Simulation summary

[HSE06 on r2SCAN geometries] amorphous InGaZnO4 (cooled at 270 K/ps), O atom (bonded to 3 Ga at 1.80 to 1.99 Å), defect-free, quenched sample 4 (remark: such values missed their lab check; a learned potential made the glass): NQCC C_Q for ¹⁷O = 4.62 MHz